First-principles data

We ran r2SCAN on a Vac_{Te}⁰ center (site 3 of 3) in Sc₅SbTe₅ in P1̄ (33-site supercell) and found that its average outward breathing displacement of the defect's nearest neighbours is 0.029 Å and its maximum host-atom displacement Δr_max is 0.087 Å.

When a Cu_{Sc}⁰ center in YScCu in P4/nmm (24-site supercell) is calculated with r2SCAN, the average outward breathing displacement of the defect's nearest neighbours is -0.001 Å and the maximum host-atom displacement Δr_max is 0.156 Å.

When a P_{As}⁰ center (site 4 of 4) in InGa₆P₃As₄ in P1 (28-site supercell) is calculated with r2SCAN, the average outward breathing displacement of the defect's nearest neighbours is -0.061 Å and the maximum host-atom displacement Δr_max is 0.064 Å.

When a Vac_{Rh}⁰ center (8-fold site) in RuRh₂NiAl₄ in P4mm (32-site supercell) is calculated with r2SCAN, the average outward breathing displacement of the defect's nearest neighbours is -0.024 Å and the maximum host-atom displacement Δr_max is 0.035 Å.

When a Vac_{In}⁰ center (next to 1 N and 3 P) in In₄Al₂N₃P₃ in Cm (36-site supercell) is calculated with r2SCAN, the average outward breathing displacement of the defect's nearest neighbours is -0.483 Å and the maximum host-atom displacement Δr_max is 1.500 Å.

We ran r2SCAN on a neutral In vacancy in AgIn2 in Fm-3m (24-atom cell) and found that its average outward breathing displacement of the defect's nearest neighbours is -0.015 Å and its maximum host-atom displacement Δr_max is 0.035 Å.

When an Al_{P}⁰ center in Al₆PAsSb₄ in P1 (48-site supercell) is calculated with r2SCAN, the average outward breathing displacement of the defect's nearest neighbours is 0.140 Å and the maximum host-atom displacement Δr_max is 0.216 Å.

We ran r2SCAN on a neutral Si vacancy (site 2 of 5) in Sn3Si5 in Pm (32-atom cell) and found that its average outward breathing displacement of the defect's nearest neighbours is -0.573 Å and its maximum host-atom displacement Δr_max is 2.045 Å.

We ran PBEsol on an Al_{Y}⁰ center in Y₃CoAlS₇ in P6₃ (24-site supercell) and found that its average outward breathing displacement of the defect's nearest neighbours is -0.152 Å and its maximum host-atom displacement Δr_max is 0.484 Å.

We ran PBEsol on a neutral Au vacancy in AuSn2Sb in R3m (28-atom cell) and found that its average outward breathing displacement of the defect's nearest neighbours is 0.099 Å and its maximum host-atom displacement Δr_max is 0.296 Å.

We ran r2SCAN on a Cr_{Mo}⁰ center in MoCr₂ in P6₃/mmc (36-site supercell) (remark: doubtful) and found that its average outward breathing displacement of the defect's nearest neighbours is -0.020 Å and its maximum host-atom displacement Δr_max is 0.066 Å.

When a Vac_{Sb}⁰ center (next to 2 Al and 2 Ga) in Ga₄Al₂P₃Sb₃ in Pm (24-site supercell) is calculated with r2SCAN, the average outward breathing displacement of the defect's nearest neighbours is -0.248 Å and the maximum host-atom displacement Δr_max is 0.344 Å.